First-principles data

* La3Pt2 (R-3): PBE (remark: doubtful: it includes the strain energy of another functional's geometry) heat of formation -0.9 eV atom⁻¹